Relaxed structures from a DFT study of these cases:
- an O vacancy near the interface of amorphous Al2O3 on amorphous InGaZn4O7
- an O vacancy with added H near the interface of amorphous Al2O3 on amorphous InGaZn4O7

They can include metastable forms and reference structures, such as a clean host or a free molecule. Learned potentials proposed many of the starting structures, and made any amorphous part.

A periodic cell (Al52Ga11In11O154Zn44, charge +2), relaxed in r2SCAN:
272
Lattice="11 0 0 0 11 0 0 0 25.5228" pbc="T T T"
Zn 0.571 1.327 0.224
O 5.705 3.951 0.173
O 8.523 7.646 0.196
Zn 5.043 8.694 0.336
Zn 2.213 6.968 0.416
Zn 10.495 7.863 0.396
Ga 6.655 0.457 0.559
Al 10.598 4.487 0.557
In 7.383 5.765 0.566
O 7.018 9.69 0.606
O 8.842 4.182 0.687
O 3.178 8.876 0.755
Zn 8.755 2.297 1.201
O 5.912 7.234 1.308
O 3.053 5.588 1.391
O 3.922 1.788 1.643
O 10.475 1.518 1.861
O 6.957 1.54 2.078
O 0.979 7.541 2.06
In 7.715 8.311 2.128
In 5.5 3.1 2.228
O 0.008 4.471 2.318
Zn 4.484 6.524 2.377
O 8.053 6.194 2.587
Zn 2.453 8.91 2.622
Zn 1.518 5.664 2.665
Zn 10.75 10.807 2.762
O 9.589 9.208 2.885
O 1.703 10.667 2.949
Ga 3.063 0.914 3.067
Zn 0.39 2.7 3.243
O 4.949 4.852 3.25
Zn 10.777 7.806 3.602
O 3.86 7.923 3.61
O 7.004 9.595 3.582
In 9.172 4.918 3.74
O 4.479 0.027 3.812
O 2.251 2.423 3.829
Zn 6.387 0.686 3.861
O 5.593 2.548 4.358
Zn 5.334 8.965 4.44
O 2.158 5.467 4.502
Ga 8.666 9.971 4.543
O 10.291 0.105 4.733
Zn 5.894 5.709 4.714
O 10.262 3.336 4.773
In 3.526 3.803 4.754
O 10.299 6.301 4.851
O 1.076 8.421 4.929
Zn 2.746 7.327 5.124
O 7.728 0.409 5.332
O 7.727 5.106 5.35
Zn 0.977 10.333 5.365
O 6.277 7.382 5.551
O 8.973 8.525 5.642
Zn 4.321 0.482 5.718
In 0.547 4.808 5.758
Zn 9.473 1.547 5.905
Ga 8.003 6.94 6.029
O 4.807 4.683 6.071
O 2.474 0.234 6.208
In 6.523 3.252 6.221
O 5.166 9.78 6.184
In 10.758 7.887 6.617
O 1.991 3.571 6.671
O 3.31 7.77 6.898
Zn 6.707 10.835 6.926
O 5.424 1.48 7.01
Zn 1.609 1.657 7.087
O 8.232 2.421 7.151
Zn 5.349 8.217 7.299
O 0.631 6.134 7.441
O 0.718 9.531 7.416
Zn 2.772 9.604 7.474
O 10.763 1.5 7.555
O 8.83 6.978 7.731
Zn 4.76 5.153 7.96
O 6.303 4.039 8.243
Zn 2.394 6.782 8.251
O 6.812 9.62 8.424
Zn 9.759 2.869 8.533
O 5.671 6.781 8.533
Zn 4.298 1.175 8.572
Ga 2.068 3.84 8.553
Zn 0.061 10.87 8.648
Zn 7.047 2.348 8.819
O 2.629 2.115 8.909
Zn 7.337 5.61 8.934
O 3.888 10.293 8.913
Zn 10.311 5.716 8.979
O 3.203 5.142 9.127
In 8.387 8.531 9.245
O 8.857 4.47 9.325
O 0.472 4.005 9.417
O 9.567 10.169 9.712
O 2.346 7.761 9.845
O 5.734 1.386 9.936
O 8.62 2.046 10.071
Zn 5.729 10.227 10.076
O 10.441 7.17 10.248
O 1.2 10.981 10.243
O 7.557 7.05 10.443
Zn 5.547 7.28 10.402
In 2.876 9.617 10.698
Ga 8.595 0.385 10.841
In 2.169 1.705 10.997
Ga 8.465 3.677 11.112
Ga 1.082 7.286 11.065
Zn 3.487 5.128 11.231
O 4.79 8.843 11.244
O 6.635 3.917 11.309
O 7.243 10.296 11.307
Ga 5.435 2.487 11.375
Zn 0.453 4.394 11.391
Zn 10.833 10.023 11.431
O 3.734 3.206 11.538
O 3.515 0.321 11.8
O 9.645 4.941 11.83
Zn 9.007 6.94 11.763
O 4.958 6.149 11.943
O 1.721 5.788 12.04
O 1.216 8.83 12.059
O 9.788 0.424 12.224
O 0.738 2.654 12.169
O 9.417 8.639 12.665
Zn 6.489 5.303 12.751
O 8.451 2.642 12.86
Zn 4.739 7.846 12.984
Zn 7.762 9.578 13.023
O 5.651 1.614 13.094
Ga 10.186 1.998 13.154
Al 4.14 0.534 13.406
O 8.017 6.221 13.597
Zn 0.026 8.592 13.705
Zn 9.692 5.285 13.789
O 3.015 7.531 13.884
Zn 4.276 3.285 13.997
Al 2.005 6.079 14.032
Ga 7.096 2.428 14.082
O 6.345 8.313 14.102
Zn 1.569 2.666 14.167
O 2.673 4.419 14.245
O 0.229 6.664 14.232
O 3.202 1.664 14.273
O 6.148 4.07 14.299
O 4.228 9.979 14.317
O 0.202 1.248 14.447
O 10.506 3.699 14.37
O 7.198 10.64 14.582
Al 7.584 7.307 14.947
Al 2.86 8.924 14.941
O 1.239 9.628 14.861
Al 5.785 9.76 15.234
Al 0.359 10.996 15.583
O 7.773 1.893 15.725
O 9.05 7.799 15.849
Al 8.128 0.191 15.942
O 9.697 10.404 15.941
Al 5.853 4.756 16.023
O 4.327 5.694 15.994
O 1.822 6.026 16.022
O 4.536 3.245 16.126
Al 10.701 3.736 16.092
Al 2.939 4.413 16.149
Al 0.165 6.702 16.062
O 6.851 6.344 16.216
O 1.437 3.258 16.319
O 5.277 0.161 16.545
O 10.054 5.391 16.526
O 3.179 8.418 16.595
O 6.385 8.925 16.685
O 7.333 4.125 16.956
Al 9.717 8.96 16.97
O 0.845 0.525 17.115
Al 4.758 1.783 17.079
O 0.314 8.185 17.085
O 9.793 2.809 17.222
Al 8.437 5.427 17.399
Al 3.451 6.508 17.363
Al 7.877 2.498 17.503
Al 1.522 2.002 17.603
O 7.718 0.087 17.703
Al 6.366 7.493 17.77
Al 1.91 8.665 17.83
O 3.058 4.713 17.933
O 3.216 1.562 17.962
Al 6.055 10.28 17.961
O 6.097 2.32 18.181
O 4.976 6.582 18.404
O 7.743 6.65 18.513
O 2.389 7.199 18.63
O 9.457 9.461 18.666
O 2.214 10.038 18.863
O 0.953 2.907 19.049
Al 10.091 3.111 19.031
O 9.135 4.622 19
O 8.712 1.946 19.144
O 5.931 8.844 19.052
Al 8.909 0.168 19.222
O 5.066 0.155 19.326
Al 3.309 0.364 19.267
Al 2.555 4.222 19.505
Al 5.697 3.079 19.701
O 6.41 4.685 19.98
Al 8.136 5.68 20.012
Al 5.164 5.932 20.03
O 3.905 3.071 20.115
O 1.137 5.285 20.059
Al 9.974 8.527 20.064
O 10.676 0.303 20.245
O 0.703 8.424 20.173
Al 1.984 6.987 20.337
O 9.293 7.019 20.44
Al 1.171 10.158 20.426
Al 4.99 8.641 20.54
O 7.732 10.787 20.536
O 3.569 5.543 20.639
O 2.441 0.426 20.826
Al 6.085 0.337 20.857
O 3.274 8.304 20.992
O 5.88 2.066 21.153
O 10.272 3.138 21.16
O 5.825 7.155 21.156
Al 0.659 4.338 21.411
O 9.535 9.206 21.646
O 5.254 9.975 21.64
Al 10.731 1.385 21.687
O 8.342 5.431 21.837
Al 4.223 2.605 21.863
O 2.225 3.726 22.065
O 1.811 6.596 22.149
Al 9.014 7.165 22.184
Al 8.362 10.421 22.203
Al 9.169 4.064 22.438
O 0.906 10.109 22.386
O 9.226 1.063 22.514
Al 3.287 5.322 22.515
Al 2.318 0.312 22.623
O 3.933 1.134 22.842
O 4.749 4.04 22.843
Al 2.946 8.022 22.766
O 6.805 0.293 22.948
O 1.035 1.661 22.929
O 10.795 4.773 22.924
Al 5.963 7.209 23.032
O 7.644 7.87 22.985
O 4.204 6.798 23.172
O 7.74 3.314 23.32
O 10.414 7.454 23.251
Al 10.561 9.282 23.342
Al 5.059 10.524 23.372
Al 7.902 1.559 23.542
O 3.238 9.781 23.479
Al 0.761 6.3 23.687
Al 1.613 3.28 23.828
Al 6.18 4.175 23.896
O 8.911 9.904 23.894
O 2.238 5.079 24.101
O 6.565 5.848 24.112
O 5.776 8.849 24.063
O 1.891 7.797 24.256
Al 7.681 8.827 24.562
O 3.03 2.771 24.79
Al 2.071 9.535 24.984
O 5.066 0.367 25.096
O 0.249 9.491 25.078
O 8.007 1.354 25.237
O 0.342 3.163 25.152
O 2.142 0.319 25.344
O 0.12 6.032 25.419
Al 3.607 1.306 25.478
Zn 3.639 4.438 25.49

A periodic cell (Al52Ga11HIn11O154Zn44, charge +3), relaxed in r2SCAN:
273
Lattice="11 0 0 0 11 0 0 0 25.5228" pbc="T T T"
O 2.309 0.326 0.128
Al 3.688 1.357 0.085
O 8.508 7.576 0.228
Zn 3.982 4.198 0.357
Al 10.824 4.262 0.433
Ga 6.759 0.51 0.46
In 7.117 5.739 0.546
Zn 10.511 7.523 0.486
Zn 5.14 8.851 0.496
O 7.108 9.728 0.642
O 3.252 8.797 0.72
O 9.023 4.066 0.806
O 5.842 4.13 0.893
O 3.202 5.731 1.232
Zn 8.815 2.112 1.303
O 5.928 7.315 1.472
H 8.956 4.702 1.568
O 3.938 2.019 1.706
O 10.553 1.404 1.794
O 7.044 1.407 2.064
O 0.393 4.317 2.084
O 0.784 7.592 2.054
In 7.789 8.263 2.157
Zn 1.568 5.782 2.366
O 8.175 5.951 2.485
Zn 4.517 6.457 2.501
Zn 2.408 8.823 2.484
In 5.664 3.046 2.663
Zn 10.878 10.785 2.783
O 9.589 9.201 2.981
Ga 3.072 1.123 3.11
O 1.924 10.641 3.141
Zn 0.311 2.739 3.181
O 4.743 4.821 3.588
O 3.825 7.951 3.632
O 7 9.544 3.614
Zn 10.666 7.644 3.666
Zn 6.644 0.554 3.795
O 4.755 1.21 3.997
O 2.103 2.452 3.956
In 8.584 4.668 4.096
O 7.084 3.13 4.214
O 1.893 5.634 4.428
Zn 5.403 8.8 4.471
Ga 8.778 9.977 4.582
O 10.373 0.139 4.719
O 10.178 3.379 4.758
In 3.167 3.996 4.852
O 9.846 6.332 4.94
O 0.93 8.39 4.979
Zn 5.687 5.681 5.112
Zn 2.638 7.406 5.115
Zn 1.098 10.337 5.247
O 7.804 0.387 5.36
O 6.292 7.415 5.614
In 0.301 4.963 5.712
Zn 4.37 0.579 5.771
Zn 9.504 1.588 5.885
O 7.56 5.209 5.86
O 8.92 8.695 5.872
Ga 8.074 7.015 6.134
O 5.119 9.825 6.074
O 2.525 0.292 6.169
O 4.669 4.388 6.218
In 6.604 3.236 6.331
O 1.789 3.705 6.636
In 10.725 8.035 6.763
Zn 1.605 1.734 6.945
O 3.32 7.784 6.886
Zn 6.743 10.761 6.886
O 5.555 1.459 7.064
O 8.295 2.378 7.242
Zn 5.348 8.235 7.32
O 0.823 9.609 7.438
Zn 2.828 9.658 7.408
O 10.805 1.566 7.524
O 0.565 6.213 7.461
O 8.883 7.074 7.864
Zn 4.715 5.017 8.086
Zn 2.367 6.836 8.247
O 6.261 3.945 8.375
O 6.741 9.526 8.374
Zn 9.774 2.915 8.539
Ga 1.968 3.894 8.51
O 5.617 6.709 8.525
Zn 4.307 1.24 8.565
Zn 0.075 10.954 8.574
O 2.639 2.196 8.844
Zn 7.071 2.254 8.855
O 3.898 10.334 8.88
Zn 7.271 5.573 8.973
Zn 10.213 5.798 9.02
O 3.103 5.18 9.145
O 0.403 4.037 9.415
O 8.811 4.482 9.361
In 8.327 8.555 9.363
O 9.616 10.182 9.654
O 2.186 7.811 9.853
O 5.741 1.304 9.973
Zn 5.687 10.194 10.024
O 8.666 2.022 10.105
O 1.24 0.047 10.178
Zn 5.494 7.234 10.392
O 10.287 7.185 10.425
O 7.479 7.027 10.498
In 2.863 9.624 10.632
Ga 8.609 0.34 10.78
In 2.196 1.754 10.96
Ga 8.445 3.643 11.125
Ga 0.982 7.294 11.116
O 7.326 10.109 11.145
Zn 3.431 5.113 11.219
O 4.743 8.822 11.2
O 6.618 3.85 11.316
Zn 10.954 10.201 11.349
Ga 5.432 2.43 11.39
Zn 0.423 4.344 11.385
O 3.737 3.19 11.519
O 3.466 0.295 11.779
O 9.634 4.858 11.859
O 4.904 6.116 11.943
Zn 8.864 6.874 11.87
O 1.668 5.772 12.019
O 0.655 2.569 12.133
O 1.019 8.841 12.107
O 9.664 0.237 12.29
Zn 6.397 5.207 12.742
O 8.416 2.533 12.879
Zn 4.713 7.83 12.967
Zn 7.66 9.746 12.999
O 5.618 1.531 13.092
Ga 10.131 1.89 13.151
Al 4.067 0.507 13.394
O 8.968 8.346 13.364
O 7.954 6.025 13.574
Zn 10.86 8.576 13.711
Zn 9.687 5.174 13.79
O 2.965 7.523 13.812
Zn 4.25 3.239 13.967
Al 1.982 6.052 13.973
O 6.284 8.401 14.032
Ga 7.084 2.305 14.131
O 3.129 1.659 14.222
Zn 1.484 2.637 14.167
O 2.648 4.388 14.182
O 0.197 6.627 14.216
O 6.139 3.961 14.279
O 4.154 9.983 14.331
O 0.162 1.14 14.409
O 10.479 3.614 14.45
Al 7.703 7.451 14.639
O 7.133 10.74 14.611
O 1.168 9.555 14.848
Al 2.802 8.888 14.906
Al 5.723 9.78 15.23
Al 0.283 10.906 15.569
O 7.868 1.901 15.81
Al 5.876 4.788 15.93
O 4.33 5.67 15.908
O 9.62 10.281 15.938
Al 8.084 0.164 16.024
O 1.85 5.986 15.966
O 6.805 6.439 15.969
Al 0.237 6.68 16.038
O 4.53 3.22 16.078
Al 2.96 4.375 16.073
O 8.93 7.608 16.055
Al 10.72 3.783 16.165
O 1.442 3.217 16.282
O 5.286 0.177 16.547
O 10.094 5.434 16.541
O 3.148 8.355 16.545
O 6.28 8.924 16.677
Al 8.331 5.886 16.837
O 7.433 4.299 16.883
Al 9.685 8.879 17.023
O 0.751 0.496 17.085
Al 4.805 1.8 17.061
O 0.307 8.155 17.051
Al 3.458 6.475 17.284
O 9.804 3.056 17.419
Al 1.554 1.918 17.515
Al 7.965 2.681 17.495
Al 6.323 7.508 17.741
O 7.686 10.934 17.747
O 3.074 4.686 17.844
Al 1.902 8.594 17.814
O 3.244 1.518 17.903
Al 6.019 10.246 17.976
O 6.166 2.417 18.116
O 4.986 6.529 18.34
O 7.775 6.599 18.389
O 2.408 7.122 18.579
O 9.435 9.371 18.701
O 2.258 9.992 18.779
O 1.057 2.821 18.969
O 8.782 1.822 19.096
O 5.892 8.795 19.071
Al 8.864 0.062 19.22
Al 3.336 0.323 19.211
Al 10.173 2.98 19.208
O 5.096 0.157 19.331
Al 2.471 4.063 19.313
Al 5.681 3.126 19.634
Al 8.037 5.713 19.941
O 3.901 3.129 20.028
O 9.139 4.331 19.953
O 6.357 4.755 19.969
O 1.195 5.146 20.024
Al 5.082 5.987 20.02
O 0.699 8.3 20.021
Al 9.982 8.471 20.104
O 10.781 0.123 20.297
Al 2.008 6.882 20.286
Al 1.28 9.995 20.376
O 9.176 7.003 20.495
Al 4.943 8.689 20.574
O 7.735 10.734 20.575
O 3.515 5.67 20.671
O 2.493 0.352 20.763
Al 6.108 0.371 20.904
O 3.206 8.399 20.938
O 5.898 2.122 21.069
O 10.607 2.877 21.138
O 5.702 7.177 21.23
Al 0.805 4.22 21.418
Al 10.863 1.211 21.721
O 9.563 9.156 21.692
O 5.273 9.99 21.685
Al 4.23 2.701 21.807
Al 9.213 4.121 21.798
O 7.994 5.531 21.93
O 2.348 3.606 22.115
O 1.724 6.666 22.111
Al 8.913 7.219 22.243
Al 8.381 10.386 22.248
O 1.157 9.713 22.282
Al 2.486 0.238 22.534
O 9.334 0.949 22.525
O 4.9 4.239 22.543
Al 3.31 5.424 22.505
O 10.68 4.898 22.588
O 4.032 1.175 22.743
Al 2.605 8.257 22.668
Al 6.646 4.629 22.829
O 6.847 0.36 22.928
O 7.911 3.314 22.86
O 1.177 1.393 22.974
O 7.545 7.943 23.018
Al 5.817 7.38 23.117
O 4.02 6.993 23.297
O 10.309 7.463 23.347
Al 7.995 1.653 23.427
Al 10.617 9.266 23.367
Al 5.1 10.602 23.411
O 3.278 9.878 23.543
Al 0.643 6.249 23.6
Al 1.834 3.203 23.873
O 8.931 9.876 23.934
O 2.199 5.098 24.01
O 6.38 5.855 24.079
O 5.763 8.933 24.167
O 1.722 7.91 24.285
Al 7.71 8.829 24.62
O 3.307 2.828 24.763
O 0.337 9.926 24.937
O 0.438 2.949 24.969
O 5.118 0.42 25.132
O 8.019 1.546 25.147
Al 2.139 9.609 25.057
Zn 3.01 6.779 25.172
O 0.026 5.831 25.262
Zn 0.442 0.954 25.412

A periodic cell (Al52Ga11HIn11O154Zn44, charge +3), relaxed in r2SCAN:
273
Lattice="11 0 0 0 11 0 0 0 25.5228" pbc="T T T"
Al 3.643 1.329 0.095
Zn 0.547 1.267 0.176
Zn 3.936 4.321 0.223
H 0.996 6.033 0.27
O 8.551 7.66 0.253
Ga 6.704 0.552 0.516
Zn 10.51 7.99 0.518
Zn 5.133 8.933 0.479
Al 10.578 4.361 0.565
In 7.263 5.666 0.565
O 8.851 4.163 0.69
O 3.225 8.825 0.674
O 7.051 9.767 0.657
O 5.767 4.163 0.788
Zn 8.726 2.292 1.235
O 3.056 5.752 1.212
O 5.876 7.302 1.307
O 10.479 1.523 1.838
O 3.942 1.825 1.759
O 7.019 1.511 2.1
O 0.79 7.577 2.052
In 7.696 8.268 2.17
O 0.082 4.497 2.268
Zn 4.509 6.499 2.405
In 5.533 3.101 2.52
Zn 1.554 5.79 2.537
Zn 2.377 8.819 2.492
O 7.981 6.149 2.569
Zn 10.739 10.838 2.799
O 9.549 9.228 2.947
O 1.706 10.601 3.01
Ga 3.051 0.884 3.126
Zn 0.403 2.748 3.222
O 4.726 4.881 3.465
O 3.788 7.922 3.588
O 6.985 9.53 3.649
In 9.056 4.863 3.711
Zn 10.696 7.781 3.664
Zn 6.469 0.586 3.818
O 4.516 10.994 3.792
O 2.219 2.4 3.879
Zn 5.242 8.992 4.432
O 5.691 2.425 4.47
O 1.95 5.537 4.464
Ga 8.687 9.946 4.599
O 10.225 3.387 4.722
O 10.322 0.116 4.761
In 3.308 3.908 4.851
Zn 5.77 5.721 4.888
O 9.978 6.353 4.938
O 1.006 8.39 4.961
Zn 2.688 7.337 5.113
O 7.623 5.001 5.341
Zn 1.075 10.344 5.284
O 7.737 0.366 5.373
O 6.383 7.376 5.586
Zn 4.436 0.609 5.664
In 0.378 4.903 5.776
O 8.975 8.622 5.838
Zn 9.466 1.504 5.935
Ga 8.145 6.874 5.982
O 2.559 0.325 6.107
O 4.711 4.59 6.172
O 5.037 9.757 6.214
In 6.542 3.246 6.258
O 1.863 3.646 6.652
In 10.788 8.021 6.722
O 3.343 7.702 6.873
Zn 6.686 10.751 6.917
Zn 1.619 1.679 7.006
O 5.501 1.438 7.084
O 8.272 2.422 7.177
Zn 5.444 8.129 7.263
Zn 3.016 9.644 7.29
O 0.903 9.599 7.395
O 10.796 1.526 7.544
O 0.579 6.203 7.468
O 8.805 6.896 7.779
Zn 4.727 5.074 8.047
O 6.289 3.984 8.287
Zn 2.396 6.83 8.262
O 6.794 9.514 8.385
Zn 9.763 2.882 8.529
Ga 2.01 3.868 8.533
Zn 4.293 1.201 8.582
O 5.642 6.717 8.559
Zn 0.122 10.89 8.573
Zn 7.048 2.284 8.813
O 2.628 2.158 8.879
Zn 7.318 5.582 8.924
O 3.907 10.308 8.902
Zn 10.23 5.748 9.003
O 3.136 5.161 9.159
In 8.367 8.479 9.28
O 0.424 4.03 9.403
O 8.822 4.44 9.365
O 9.626 10.127 9.627
O 2.192 7.784 9.867
O 5.751 1.314 9.961
Zn 5.701 10.163 10.008
O 8.648 1.992 10.075
O 1.242 0.017 10.196
Zn 5.528 7.231 10.416
O 10.288 7.166 10.376
O 7.512 7.015 10.487
In 2.874 9.601 10.625
Ga 8.597 0.3 10.727
In 2.198 1.726 10.989
Ga 8.451 3.62 11.116
Ga 0.974 7.268 11.107
Zn 3.447 5.106 11.225
O 4.749 8.805 11.216
O 7.306 10.115 11.158
O 6.626 3.836 11.314
Zn 10.938 10.151 11.331
Ga 5.437 2.416 11.389
Zn 0.425 4.332 11.377
O 3.742 3.179 11.538
O 3.474 0.273 11.787
O 9.637 4.852 11.854
Zn 8.875 6.867 11.866
O 1.667 5.759 12.027
O 4.92 6.104 11.959
O 0.645 2.558 12.127
O 0.996 8.803 12.111
O 9.653 0.213 12.249
Zn 6.416 5.191 12.743
O 8.436 2.535 12.885
Zn 4.729 7.823 12.975
Zn 7.675 9.75 12.993
O 5.619 1.536 13.106
Ga 10.133 1.841 13.111
Al 4.067 0.511 13.4
O 8.976 8.338 13.368
O 7.968 6.017 13.584
Zn 10.868 8.559 13.725
Zn 9.693 5.152 13.787
O 2.978 7.525 13.822
Zn 4.248 3.239 13.963
Al 1.988 6.058 13.979
O 6.298 8.398 14.043
Ga 7.095 2.3 14.134
O 3.108 1.666 14.205
Zn 1.464 2.66 14.179
O 2.658 4.403 14.201
O 0.209 6.621 14.244
O 6.152 3.957 14.29
O 4.169 9.992 14.341
O 0.149 1.138 14.402
O 10.521 3.635 14.478
Al 7.725 7.45 14.64
O 7.154 10.742 14.613
Al 2.82 8.896 14.905
O 1.182 9.555 14.851
Al 5.744 9.783 15.229
Al 0.295 10.908 15.563
O 7.881 1.905 15.815
Al 5.898 4.792 15.934
O 4.357 5.681 15.929
O 9.637 10.28 15.943
Al 8.104 0.17 16.027
O 1.881 6.014 15.995
O 6.829 6.445 15.987
O 4.527 3.221 16.079
Al 2.982 4.388 16.083
Al 0.256 6.686 16.066
O 8.959 7.603 16.062
Al 10.738 3.791 16.195
O 1.463 3.233 16.305
O 5.304 0.186 16.551
O 10.125 5.438 16.598
O 3.177 8.389 16.554
O 6.301 8.933 16.68
O 7.458 4.299 16.892
Al 8.358 5.886 16.852
Al 9.699 8.883 17.032
O 0.78 0.498 17.075
Al 4.809 1.804 17.064
O 0.329 8.172 17.075
Al 3.466 6.493 17.296
O 9.836 3.023 17.438
Al 1.565 1.927 17.521
Al 7.978 2.675 17.506
Al 6.354 7.512 17.736
Al 1.931 8.643 17.801
O 7.715 10.941 17.751
O 3.252 1.526 17.918
O 3.095 4.711 17.858
Al 6.045 10.258 17.974
O 6.162 2.425 18.117
O 5 6.562 18.355
O 7.796 6.59 18.406
O 2.403 7.17 18.592
O 9.444 9.357 18.71
O 2.232 10.031 18.812
O 1.081 2.82 18.993
O 8.727 1.855 19.107
O 5.946 8.809 19.075
Al 8.901 0.089 19.24
Al 3.33 0.354 19.248
Al 10.182 2.932 19.242
O 5.087 0.158 19.332
Al 2.496 4.067 19.314
Al 5.697 3.131 19.638
Al 8.09 5.691 19.946
O 3.915 3.126 20.036
O 9.204 4.32 19.985
O 6.397 4.752 19.978
Al 5.142 6.002 20.023
O 1.242 5.145 20.059
Al 9.988 8.469 20.117
O 10.67 0.202 20.193
O 0.722 8.383 20.184
Al 2.059 6.9 20.297
Al 1.171 10.132 20.338
O 9.235 6.974 20.491
Al 5.008 8.696 20.572
O 7.729 10.75 20.566
O 3.581 5.675 20.671
O 2.424 0.415 20.794
Al 6.112 0.387 20.883
O 3.279 8.381 20.963
O 5.899 2.128 21.078
O 10.633 2.815 21.175
O 5.767 7.189 21.245
Al 0.845 4.145 21.41
O 9.491 9.137 21.692
O 5.271 10.017 21.67
Al 10.893 1.098 21.82
Al 4.245 2.708 21.82
Al 9.27 4.095 21.823
O 8.051 5.524 21.946
O 2.426 3.656 22.136
O 1.827 6.658 22.096
Al 8.932 7.223 22.232
Al 8.342 10.4 22.241
O 0.783 10.275 22.351
O 9.311 0.941 22.539
Al 3.352 5.361 22.492
Al 2.408 0.352 22.596
O 4.945 4.225 22.574
O 10.772 4.863 22.632
Al 2.851 8.13 22.691
O 4.014 1.188 22.767
O 6.824 0.374 22.922
O 7.948 3.307 22.869
Al 6.698 4.619 22.852
O 1.19 1.635 23.083
Al 5.902 7.35 23.139
O 7.592 7.933 23.07
O 4.118 6.93 23.327
O 10.361 7.463 23.298
Al 7.983 1.648 23.438
Al 10.531 9.306 23.386
Al 5.092 10.627 23.382
Al 0.729 6.307 23.521
O 3.174 9.859 23.451
Al 1.786 3.261 23.916
O 8.899 9.911 23.947
O 2.221 5.13 24.04
O 6.457 5.841 24.095
O 5.745 8.951 24.124
O 1.808 7.865 24.195
Al 7.697 8.854 24.654
O 3.237 2.826 24.838
Al 2.067 9.564 25.009
O 5.07 0.395 25.13
O 0.249 9.591 25.089
O 7.963 1.528 25.152
O 0.454 3.156 25.156
Zn 3.181 6.911 25.21
O 0.122 5.96 25.369
O 2.204 0.324 25.505
